Computed values

When an O atom (bonded to 1 Ga and 2 Zn; 3.59 Å from the defect) at an O vacancy holding one H (charge -1; as H on metal; the missing O was bonded to 4 Zn; nearest metals Zn at 1.6 Å, Zn at 1.8 Å, Zn at 2.1 Å, Zn at 2.3 Å and Zn at 3.1 Å) in a-Ga-Zn-O (cation ratio Ga:Zn = 1:5) is calculated with r²SCAN (remark: such values missed their lab check; a learned potential made the glass; it may ionize in a larger cell; metals trap two of the electrons, and in HSE06 such forms are almost never as stable as charge +1), the ¹⁷O quadrupole coupling C_Q (eQV_zz/h) is 4.98 MHz and the EFG tensor asymmetry is 0.45.

When an O atom (bonded to 2 In and 1 Ga; 3.13 Å from the defect) at an O vacancy (charge 0; the missing O was bonded to 3 In; nearest metals In at 1.6 Å, In at 2.2 Å, In at 2.6 Å, In at 2.8 Å and Ga at 3.0 Å) in a-In-Ga-O (cation ratio In:Ga = 3:1) is calculated with r²SCAN (remark: not checked against measurements; a learned potential made the glass; with the core hole its sign may differ), the O 1s XPS binding energy shift (initial-state approximation) referenced to the mean of all O sites in the defect-free film is 0.16 eV and the O 1s binding energy shift without final-state effects, relative to the same atom in the absence of the defect is 0.17 eV.

We ran rev-vdW-DF2 on the transition state for diffusion of H into the Ru(10-11) surface (the most weakly bound atom of an adsorbed layer of 10.6 H atoms/nm² (7 per cell), with the others left on the surface, between its most stable site up to 2.15 Å deep and that 2.15 to 4.3 Å deep) and found that its lower frequency of the two H modes orthogonal to the reaction coordinate in a rigid host is 1751 cm-1 and its H vibrational frequency (higher of two transverse modes, frozen lattice) is 1838 cm-1.

We ran GGA-PBEsol on perovskite CaTiO3 with 2 In for Ti and 1 O vacancy in 8 formula units (lowest arrangement found, stress-free, space group P1, pseudocubic axes a ≤ b ≤ c, single domain at 0 K and fixed strain) (remark: the same calculation in r2SCAN+rVV10 missed its lab check; the field probably drives it into or near another form; the cell is polar, so this may be a frozen ferroelectric's response; r2SCAN+rVV10 overestimates undoped CaTiO3's permittivity) and found that its ΔD/(ε_0 ΔE) along a between E = ±1 MV/cm is 86.0, its a-axis polarisation induced by a field of 1 MV/cm in the less polarisable sense is 4.68 μC cm⁻², its stored energy density at 1 MV/cm along a (stiffer field polarity) is 2.16 J/cm³, its induced polarization along the a axis at 1 MV/cm for the softer field polarity is 10.37 μC cm⁻² and its energy stored per unit volume at 1 MV/cm along a, in the more easily polarised sense is 5.62 J/cm³.

When a free-standing ZrO2 slab (parent phase: monoclinic P21/c, orientation: (-111), cation layers: 6) (2 H2O adsorbed per face, 1 Sr for Zr and 1 O vacancy per 44 Å² cell, dopants in the second cation layer) is calculated with r2SCAN+rVV10 (remark: not checked against measurements; sensitive to the arrangement of H; the k-mesh can miss a band edge), the ionization energy of the surface near the dopants is 6.03 eV, the IP (far surface) is 6.64 eV, the electron affinity (EA) at the face closest to the dopants is 2.14 eV, the electron affinity χ on the far side of the film is 2.76 eV and the computed band gap (counting any surface states) is 3.9 eV.

We ran r²SCAN on vacancy-mediated chromium diffusion in trigonal Ni2Al3 intermetallic (space group P-3m1) (Ni-site substitutional–vacancy pair, vacancy also on the Ni site) (remark: this method missed its lab check; an upper bound) and found that its Q at fixed vacancy concentration is 2.33 eV.

When silicon incorporated on the aluminum sublattice neighboring an aluminum vacancy in AlAs (aluminum arsenide) (charge state -2) is calculated with r²SCAN (remark: leaves out electrons in basins with no nucleus), the Bader partial charge q on one arsenic atom lying 1.2 Å from the defect center is -1.35 e, the average Bader charge of 2 As atoms 3.0 Å from the defect center is -1.79 e, the average Bader charge of 2 As atoms 3.1 Å from the defect center is -1.66 e, the average Bader charge of 2 Al atoms 3.3 Å from the defect center is 1.96 e, the average Bader charge of 2 Al atoms 3.4 Å from the defect center is 1.96 e and the Bader partial charge q on one arsenic atom lying 4.0 Å from the defect center is -1.80 e.

We ran r2SCAN+rVV10 on SiHMe3 adsorbed on bare Al(111) (molecular adsorption, coverage 0.91 nm⁻²) and found that its shortest H-Al bond length between adsorbate and surface is 2.01 Å and its largest change in Si-H bond length on adsorption is 0.029 Å.

We ran LAK on r2SCAN geometries on Ia-3 In2O3 with 9.5×10²⁰ Se atoms/cm³ occupying 3.12% of the In positions (ordered array of neutral impurities, 6 nearest-neighbor O, pure host's r2SCAN lattice, local symmetry 1, spin-orbit coupling neglected) (remark: not checked against measurements; another form is close in energy, and other methods may prefer it) and found that its computed mean energy of the lowest impurity band in the gap above the valence band edge is 0.08 eV, its computed bottom of the lowest impurity band in the gap, above the valence band edge is 0.06 eV, its computed maximum energy of the lowest defect band in the gap above the valence band edge is 0.10 eV, its percent occupancy of the lowest impurity band in the forbidden gap is 100 %, its percentage of the lowest impurity band in the gap residing on Se is 0.0 % and its Se-neighbor share of the lowest in-gap impurity band is 23 %.

When an H atom (neighbours In at 1.89 Å (which has 4 O), In at 2.01 Å (5 O); nearest O at 2.40 and 2.51 Å) at an O vacancy holding one H (charge -1; as H on metal; the missing O was bonded to 1 In and 2 Ga; nearest metals Ga at 1.6 Å, In at 1.7 Å, Ga at 2.2 Å, Ga at 3.3 Å and In at 3.4 Å) in a-In-Ga-O (cation ratio In:Ga = 1:5) is calculated with HSE06 on r2SCAN geometries (remark: such values missed their lab check, which had only other elements; a learned potential made the glass; metals trap two of the electrons, and in HSE06 such forms are almost never as stable as charge +1; includes a lasting rearrangement of the glass), the ²H QCC (C_Q) is 0.037 MHz and the EFG tensor asymmetry is 0.79.

We ran ωB97X-D3(BJ) on the reactant complex of the gas-phase ligand exchange AlH2(C2H5) + BH3 → AlH3 + BH2CH2CH3 (singlet) and found that its d(B–C) for the bond formed by the reaction is 3.52 Å and its MBO of the B–C bond that forms in the reaction is 0.00.

When a surface O atom (bonded to 2 H and Zn; donating an H bond to O; 0.6 Å above the adsorbate-free surface's top heavy atom) beside intact adsorbed CO on hydroxylated (0001) surface of wurtzite ZnO with 5.6 bridging OH groups per nm² (θ = 0.92 nm⁻²) is calculated with r2SCAN ΔSCF on r2SCAN+rVV10 geometries (remark: the slab has an unscreened polarization field; the slab's own field lowers the top's lines by roughly 0.2 eV against the substrate's; a bond of the surface opens), the O 1s binding energy (referenced to the vacuum level of the adsorbate-free surface, calibrated to one measured line) is 536.67 eV, the XPS chemical shift of O 1s from the substrate component is 3.40 eV and the initial-state O 1s chemical shift referenced to the substrate signal is 1.48 eV.